{"formula": "amorphous multicomponent oxide with In, Ga and Zn cations in a mole ratio of 4:1:1", "case": "O atom (of a hydroxyl; neighbours In at 2.14 Å (which has 5 O), Zn at 2.21 Å (4 O), In at 2.27 Å (6 O); H at 0.984 Å; 0.98 Å from the defect) at interstitial H (charge -1; as a hydroxyl; nearest metals In at 2.4 Å, Ga at 2.5 Å, In at 2.5 Å, In at 2.6 Å and Zn at 2.7 Å)", "xc": "r2SCAN meta-GGA", "remark": "not checked against measurements; a learned potential made the glass; it may ionize in a larger cell; metals trap two of the electrons, and in HSE06 such forms are almost never as stable as charge +1; includes a lasting rearrangement of the glass; without the cell's charged background, about 0.2 eV higher per unit of positive charge; with the core hole its sign may differ", "initial-state O 1s binding-energy shift (relative to its element's mean in the defect-free film) [eV]": 1.31, "initial-state O 1s binding-energy shift (relative to the same atom without the defect) [eV]": 1.16}
{"formula": "a-HfO2 with 6.7 surface OH sites per nm²", "case": "band of the O-H stretch of OH bonded to two Hf (one mode per cell) at the reacting site after the step O-H* + MoO2Cl2 → O-MoO2Cl* + HCl, 1.2 nm² cell", "xc": "r2SCAN+rVV10", "remark": "such values missed their lab check in r2SCAN+rVV10; one small patch, and a learned potential made the glass; the product may have lower forms", "harmonic wavenumber [cm-1]": 3805, "anharmonic wavenumber (Morse estimate) [cm-1]": 3618, "harmonic wavenumber with D in place of H [cm-1]": 2770}
{"formula": "reaction Ti(CH3CH(CH3)O)4* → Ti(CH3CH(CH3)O)3(CH3C(CH3)O)* + H* on Si-terminated C54-TiSi2(111) precovered with 7.7 Cl per nm²", "case": "1.82 nm² cell", "xc": "harmonic transition-state theory on r2SCAN+rVV10//rev-vdW-DF2", "remark": "the same calculation in rev-vdW-DF2 missed its lab check on clean surfaces' barriers; the surface itself rearranges; the layer rearranges into a higher form than its reference, and a lower one may exist; may include a further rebuilding of the surface; any barrier to entering the layer is left out; may be too fast, as any rise to the separated fragments isn't counted", "log10 of the reaction probability per collision from the gas (300 °C, if the layer doesn't block it)": -13.2}
{"formula": "ferroelectric orthorhombic (Pca2_1) Hf0.5Zr0.5O2(111) sandwiched between short-circuited Ir(111) electrodes", "case": "6 cation planes thick, ordered alloy, fcc Ir strained to fit the film, abrupt single-domain model, polarization counted from cubic fluorite, with 1/2 O removed and 1/2 N added for each outermost cation at its top interface, polarized away from the top interface", "xc": "PBEsol on r2SCAN+rVV10 geometries", "remark": "not checked against measurements; includes any change in the interface's reconstruction", "energy change from the stoichiometric interface (relative to O2 and N2 at 0 K, uncorrected) [eV per O replaced]": 2.38}
{"formula": "SiO2(101) surface (α-cristobalite) bearing 4.9 OH/nm² as single silanols", "case": "reaction O-Ta(NMe2)4* + O → O-Ta(NMe2)3(NMeCH2)* + OH (hydrogen abstraction by a radical; following O-H* + Ta(NMe2)5 → O-Ta(NMe2)4* + HNMe2; the grafted Ta is bonded to one O of the surface), 1.63 nm² cell", "xc": "RPBE//r2SCAN+rVV10", "remark": "not checked against measurements", "reaction energy (from the separated reactants to the separated products, at the best site found) [eV]": -0.78}
{"formula": "solid Ga(C8H13O3)3 (C8H13O3 has SMILES CC([O-])=CC(=O)OC(C)(C)C)", "case": "molecular crystal, space group P21/c, 4 formula units per primitive cell, hypothetical packing copied from the Al analogue", "xc": "PBE0-D4//rev-vdW-DF2", "remark": "the same calculation in rev-vdW-DF2 missed its lab check on differences between like compounds", "static sublimation energy (no vibrations) [kJ/mol]": 137.0, "sublimation enthalpy at 298 K (estimated as the static energy minus 2RT) [kJ/mol]": 132.1, "D4 dispersion part of the static sublimation energy [kJ/mol]": 169.7}
{"formula": "wurtzite InN", "sg": "P63mc", "case": "Ta atom occupying an In lattice site (TaIn), charge +2, no free-carrier scattering, 1e20 defects/cm³", "xc": "HSE06 (partly with r2SCAN force constants) + T-matrix and Boltzmann transport", "remark": "the same calculation in r2SCAN missed its lab check on dopants that give free carriers; the defect's scattering is probably a little low; from a small supercell, whose images affect the defect strongly", "mean phonon-defect scattering rate (0.5 THz) [ns⁻¹]": 0.012, "mean phonon-defect scattering rate (1 THz) [ns⁻¹]": 0.21, "mean phonon-defect scattering rate (1.5 THz) [ns⁻¹]": 1.2, "mean phonon-defect scattering rate (2 THz) [ns⁻¹]": 4.2, "mean phonon-defect scattering rate (3 THz) [ns⁻¹]": 21, "mean phonon-defect scattering rate (4 THz) [ns⁻¹]": 26}
{"formula": "the reaction Al(CH3)3* → Al(CH3)2* + CH3* on Al-terminated RuAl(100) precovered with 11.2 CO per nm²", "case": "1.07 nm² cell", "xc": "r2SCAN+rVV10//rev-vdW-DF2", "remark": "the same calculation in rev-vdW-DF2 missed its lab check on clean surfaces' barriers; the surface itself rearranges; the layer rearranges into a higher form than its reference, and a lower one may exist; the path may rise further; only an estimate, as no saddle converged", "energy of the transition state relative to the gas-phase reactant [eV]": 3.47}